First-principles data

[HSE06 hybrid DFT] a C vacancy near the interface of SiO2 on 4H-SiC(1-100), 5.6 Å into the 4H-SiC from interface 2, at a site bonded to 4 Si (remark: one site in one model; this method missed its lab check): transition level above valence band of 4H-SiC (-1/-2) = 2.77 eV, transition level below conduction band of 4H-SiC (-1/-2) = 0.37 eV, transition level above valence band of amorphous SiO2 (-1/-2) = 5.26 eV, transition level below conduction band of amorphous SiO2 (-1/-2) = 2.22 eV